Calculated properties

According to r²SCAN, tetragonal ScPd<sub>7</sub>Te<sub>2</sub> (I4/mmm) has a NN Pd–Te separation of 2.69 Å, a nearest-neighbour spacing d(Pd–Pd) of 2.80 Å and a NN Sc–Pd separation of 2.80 Å.
According to r²SCAN, orthorhombic BaRh<sub>2</sub>Zn (Pmmn) has a NN Rh–Zn separation of 2.54 Å and a NN Ba–Rh separation of 3.02 Å.
According to r2SCAN+U, orthorhombic BaCrO<sub>3</sub> (C222<sub>1</sub>) has a NN Cr–O separation of 1.86 Å and a NN Ba–O separation of 2.78 Å.
According to r2SCAN+rVV10, triclinic (N<sub>2</sub>)(AsF<sub>5</sub>) (P1) has a nearest-neighbour spacing d(N–N) of 1.09 Å and a NN As–F separation of 1.68 Å.
At the r2SCAN+rVV10 level, HoAgTe2 (P-421m) shows a NN Ag–Te separation of 2.87 Å and a NN Ho–Te separation of 3.00 Å.
According to r²SCAN, Mn2FeNiN (P4/mmm) has a NN Fe–N separation of 1.90 Å, a NN Mn–N separation of 1.95 Å and a NN Mn–Ni separation of 2.72 Å.
According to r²SCAN, tetragonal Ti<sub>4</sub>Ir<sub>5</sub>Zn (P4/mmm) has a NN Ti–Ir separation of 2.60 Å and a NN Ir–Zn separation of 2.65 Å.
According to r2SCAN+U+rVV10, CsIn2TiI6 (Cm) has a NN Ti–I separation of 2.69 Å, a nearest-neighbour spacing d(In–In) of 3.24 Å and a NN Cs–I separation of 3.94 Å.